Simulation summary

- VNiIr2 in P4/mmm: r2SCAN mean atomic volume 12.9 A^3/atom
- Sc3MgO in Cmcm: r2SCAN mean atomic volume 18.4 A^3/atom